Computed values

* (111) surface of copper, initially bare, with 6.1 fluorine atoms added per square nanometer, recoil ejection of Cu from the surface, outward normal kick of 5.739 eV, Cu site with 9 Cu-Cu and 1 Cu-F bonds to the surface, 1.44 Å down from the uppermost atom, 0.66 nm² surface cell at 0 K, one trajectory: r2SCAN molecular dynamics (remark: may be off, as the trajectory didn't conserve energy well) Cu restoring force (t = 123.64 fs) 0.62 eV/Å, Cu restoring force (t = 149.79 fs) 0.86 eV/Å, Cu restoring force (t = 185.75 fs) 0.55 eV/Å